Calculated properties

GaTe, two-dimensional structure, using the GaSe cell parameters | PBE | electron affinity χ: 3.69 eV
Sr2HfTiO6 (Amm2) | PBEsol | lattice parameter a: 7.906 Å | lattice constant b: 5.686 Å | lattice constant c: 5.733 Å | crystallographic density D_x: 6.413 g cm⁻³ | average nearest-neighbor distance: 2.063 Å